DFT results

At the rev-vdW-DF2 level, the (001) surface of Sr5Ca2 (space group C2/m) (9.1 Å film) shows a work function of 2.40 eV.